First-principles data

With r2SCAN+rVV10, we obtain for RbKSn₂O₃(011̄5) surface [R3̄m] a surface energy of 0.6 J/m².
With r2SCAN+rVV10, we obtain for In₂AlAs₃ [I4̄m2] a theoretical least direct gap of 0.83 eV.